Calculated properties

When a surface Ni atom (bonded to 4 Si, and to Cl of the adsorbate; 0.1 Å above the adsorbate-free surface's top heavy atom; one of 2 alike) beside intact adsorbed PCl3 on NiSi(010) (clean surface, Pnma indexing, b = shortest axis) (coverage 0.89 per nm²) is calculated with r2SCAN+rVV10 (remark: the thin slab distorts; the surface is metastable, as it has a lower form; at best metastable, as a reacted form is lower), the shortest Ni–Si bond length is 2.23 Å, the largest bonded Ni–Si distance is 2.37 Å and the d(Ni–Cl_ads) is 2.27 Å.